Simulation summary

PBEsol+DMFT run on Hf4CoP (P4/mcc), (101) surface, 6.1 Å film finished: largest persistent d-electron local moment in the paramagnet = 0.095 μ_B, max. instantaneous d moment = 1.437 μ_B
PBEsol+DMFT run on TiVN (P3m1), (11-20) surface, 4.3 Å film finished: largest persistent d-electron local moment in the paramagnet = 0.327 μ_B, max. instantaneous d moment = 1.888 μ_B, quasiparticle mass enhancement = 1.279